Within PW6B95-D3(BJ)//ωB97X-D3(BJ), the gas-phase ligand exchange Ta((CH3)3CN)(N(CH3)2)3 + BCl3 → Ta((CH3)3CN)(N(CH3)2)2Cl + BCl2N(CH3)2 (remark: not checked against measurements) is found to have a transition-state enthalpy at 298 K (relative to the separated reactants, singlet path, step 2 of 2) of -145.8 kJ/mol. Ru(CH2CHCH2)2 + N2H4 → Ru(CH2CHCH2)2(NH2)2 (gas phase, oxidative addition) was studied in PW6B95-D3(BJ)//ωB97X-D3(BJ) (remark: the same calculation in ωB97M-V missed its lab check on activation energies; spin-contaminated), where its transition-state enthalpy at 298 K (relative to the separated reactants, singlet path, step 2 of 2) equals 20.6 kJ/mol. Within PW6B95-D3(BJ)//ωB97X-D3(BJ) (ωB97X-V for some structures), gas-phase ligand exchange between WBr5 and Al(CH3)3 to form W(CH3)Br4 and Al(CH3)2Br (remark: not checked against measurements; part of the path wasn't followed, so the barrier may be higher; strong spin-orbit coupling is left out) is found to have a transition-state enthalpy at 298 K (relative to the separated reactants, doublet path) of -41.5 kJ/mol. Within ωB97M-V//ωB97X-D3(BJ), the gas-phase oxidative addition Rh(EtCp) + H2S → RhH(EtCp)(SH) (remark: this method missed its lab check on activation energies) is found to have a transition-state enthalpy at 298 K (relative to the separated reactants, triplet path, step 1 of 2) of -83.8 kJ/mol. gas-phase ligand exchange between TaH(CH3)2Cl2 and AlH3 to form TaH2(CH3)Cl2 and AlH2(CH3) was studied in ωB97M-V//ωB97X-D3(BJ) (remark: not checked against measurements), where its transition-state enthalpy at 298 K (relative to the separated reactants, singlet path, step 2 of 2) equals -40.1 kJ/mol. Within ωB97M-V//ωB97X-D3(BJ), the gas-phase protolysis RhF6 + HCOOH → Rh(HCOO)F5 + HF (remark: this method missed its lab check on activation energies) is found to have a transition-state enthalpy at 298 K (relative to the separated reactants, quartet path, step 2 of 3) of 37.6 kJ/mol. gas-phase ligand exchange between InCl3 and SiF4 to form InCl2F and SiClF3 was studied in CCSD(T)//ωB97X-D3(BJ) (remark: not checked against measurements; the saddle lies below the separated products; part of the path wasn't followed, so the barrier may be higher; its basis overbinds saddles with such heavy atoms, so the barrier is probably too low), where its transition-state enthalpy at 298 K (relative to the separated reactants, singlet path) equals 65.8 kJ/mol. Within ωB97M-V//ωB97X-D3(BJ), the gas-phase silylation Rh(acac)(cod) + SiHCl3 → Rh(SiCl3)(cod) + Hacac (Hacac: acetylacetone (enol), acac: acetylacetonate, cod: 1,5-cyclooctadiene) (remark: not checked against measurements) is found to have a transition-state enthalpy at 298 K (relative to the separated reactants, singlet path, step 2 of 2) of 64.8 kJ/mol. Within PBE0-D3(BJ)//ωB97X-D3(BJ), the gas-phase ligand exchange TaCl5 + Ga(CH3)3 → Ta(CH3)Cl4 + Ga(CH3)2Cl (remark: not checked against measurements) is found to have a transition-state enthalpy at 298 K (relative to the separated reactants, singlet path, step 1 of 2) of -20.0 kJ/mol. Within ωB97M-V//ωB97X-D3(BJ), the ligand-exchange reaction (COD)Pt(CH3)2 + SiH2I2 → (COD)Pt(CH3)I + SiH2ICH3 in the gas phase (cod: 1,5-cyclooctadiene) (remark: not checked against measurements; part of the path wasn't followed, so the barrier may be higher) is found to have a transition-state enthalpy at 298 K (relative to the separated reactants, singlet path, step 2 of 2) of 68.8 kJ/mol. Within PW6B95-D3(BJ)//ωB97X-D3(BJ), the gas-phase ligand exchange ReF6 + AlH3 → ReHF5 + AlH2F (remark: not checked against measurements; strong spin-orbit coupling is left out) is found to have a transition-state enthalpy at 298 K (relative to the separated reactants, doublet path, step 2 of 2) of -115.2 kJ/mol. the gas-phase ligand exchange Hf(N(CH3)2)3Cp + Al(CH3)3 → Hf(N(CH3)2)2(CH3)Cp + Al(N(CH3)2)(CH3)2 was studied in PW6B95-D3(BJ)//ωB97X-D3(BJ) (remark: not checked against measurements; the saddle lies below the separated products; part of the path wasn't followed, so the barrier may be higher), where its transition-state enthalpy at 298 K (relative to the separated reactants, singlet path) equals -28.2 kJ/mol. gas-phase ligand exchange between TiF4 and TiCl4 to form TiClF3 and TiCl3F was studied in ωB97M-V//ωB97X-D3(BJ) (remark: not checked against measurements; DFT didn't confirm the whole path), where its transition-state enthalpy at 298 K (relative to the separated reactants, singlet path, step 1 of 2) equals -10.5 kJ/mol. Within PBE0-D3(BJ)//ωB97X-D3(BJ), the gas-phase protolysis Ru(CH3)Cp(CO)2 + HBr → RuCpBr(CO)2 + CH4 (remark: the same calculation in ωB97M-V missed its lab check on activation energies) is found to have a transition-state enthalpy at 298 K (relative to the separated reactants, singlet path, step 2 of 2) of 45.6 kJ/mol. Within PW6B95-D3(BJ)//ωB97X-D3(BJ), gas-phase ligand exchange between NbBr5 and BCl3 to form NbBr4Cl and BBrCl2 (remark: not checked against measurements) is found to have a transition-state enthalpy at 298 K (relative to the separated reactants, singlet path, step 2 of 2) of 10.9 kJ/mol. Within ωB97M-V//ωB97X-D3(BJ), the gas-phase ligand exchange Mo((CH3)3CN)2(N(CH3)2)2 + BH3 → MoH((CH3)3CN)2(N(CH3)2) + BH2N(CH3)2 (remark: not checked against measurements) is found to have a transition-state enthalpy at 298 K (relative to the separated reactants, singlet path, step 2 of 2) of -112.5 kJ/mol.